Calculated properties

r2SCAN+rVV10 gives monoclinic (P21/c) ZrO2 with Ca on 6.25% of the cation sites and Ta on 12.5% of the cation sites (stress-free, one quasi-random Zr26Ta4Ca2O64 cell) a β angle of 99.1 degrees and a unit-cell volume per cation site of 34.86 Å3.